{"compound": "N_C near the interface of SiO2 with the polar (0001) and (000-1) faces of 4H-SiC", "system": "site bound to 4 Si in 4H-SiC, 3.9 Å from interface 1, where its (0001) silicon face meets SiO2", "method": "HISS", "remark": "one site in one model; one charge is only metastable; a charge may be bound only by the small cell; the same calculation in HSE06 missed its lab check", "(+1/0) charge transition level above the VBM of 4H-SiC [eV]": 3.73}